According to r²SCAN+rVV10, a bilayer of α-In2Se3-type Ga2Se3 (fourfold side down) in AbBcA AcCbA stacking (stacking order: bottom → top, anions: uppercase) (remark: not checked against measurements) has an energy relative to AbBcA BaAcB stacking of 76.32 meV per unit cell, a vertical separation between the closest atomic planes of neighboring layers of 3.959 Å and an electrostatic potential of the top vacuum region relative to the bottom one of -2513.0 mV.